Simulation summary

r2SCAN molecular dynamics predicts that a recoiling O atom in Si2N2O (sinoite structure, axes c < b < a, bonded to 2 Si, 200-atom cell at 0 K, kicked along [0.31 -1 -0.4], 80° from pointing at a bonded neighbour, on a line that passes 0.8 Å from the N atom 4.1 Å ahead, one trajectory after a recoil of 13.1 eV) has a number of nitrogen vacancies remaining of 0.00, a number of oxygen vacancies remaining of 1, a number of silicon vacancies remaining of 0.00, a residual misplaced atom count (interstitial, shifted or anti-site) of 1, a number of same-species replacements of 0.00 and a final displacement of the primary knock-on atom of 4.1 Å.